Simulation summary

Q: What does ωB97M-V/SMD//B3LYP-D4 with no outer waters give for aqueous [Sn(SO4)(OH)(H2O)2]⁻ (distorted seesaw, singlet, ligand bound by 1 sulfuryl O; ligand, in any protonation state: sulfate)?
A: The IAO charge on Sn is 1.11 e, the IAO-derived net charge of bound SO4 is -1.59 e, the net charge of the coordinated OH group in the intrinsic atomic orbital basis is -0.63 e, the mean net charge per inner-sphere water molecule in the intrinsic atomic orbital basis is 0.06 e and the IAO charge on the most positive H is 0.417 e.